Computed values

Within B3LYP-D4/C-PCM, the second transition state in the aqueous cleavage of the Ge-Ge bond of GeH2(GeH3)-GeH3 (a cluster model of germanium) by water (2 further explicit waters, in pure water, direct path with no adduct; at this point: 2 H transfers) is found to have a germanium–germanium separation along the bond to the leaving group of 4.491 Å and a magnitude of the imaginary frequency ν‡ of 573 cm⁻¹.
Within B3LYP-D4/C-PCM, the first transition state in the aqueous oxidation of the Ge-Ge bond of Ge(OH)3-GeH3 (a cluster model of germanium) by H2O2 with NH3 (3 further explicit waters, etchant at 1 mol/L, its parts already together, multistep oxidation; at this point: Ge-O forms and H transfer) is found to have a germanium–germanium separation along the bond to the leaving group of 2.432 Å, a magnitude of the imaginary frequency ν‡ of 682 cm⁻¹, a forming Ge–O bond distance of 2.764 Å and an angle of the bond being formed to the leaving-group bond of 74 deg.
Within B3LYP-D4/C-PCM, the intermediate in the aqueous cleavage of the Ge-Ge bond of Ge(GeH3)3-GeH3 (a cluster model of germanium) by water (helped by NH3) (3 further explicit waters, etchant at 1 mol/L, direct path with no adduct; at this point: with the bond broken and a new group on the center) is found to have a germanium–germanium separation along the bond to the leaving group of 4.175 Å, a Ge–O bond distance (new bond) of 1.862 Å and an angle subtended at the central atom by the added group and the leaving group of 51 deg.
Within B3LYP-D4/C-PCM, the first transition state in the aqueous cleavage of the Ge-Ge bond of Ge(GeH3)(OH)2-GeH3 (a cluster model of germanium) by F⁻ (4 further explicit waters, etchant at 1 mol/L, associative path; at this point: Ge-F forms) is found to have a germanium–germanium separation along the bond to the leaving group of 2.443 Å, a magnitude of the imaginary frequency ν‡ of 60 cm⁻¹, a forming Ge–F bond distance of 2.637 Å and an angle of the bond being formed to the leaving-group bond of 85 deg.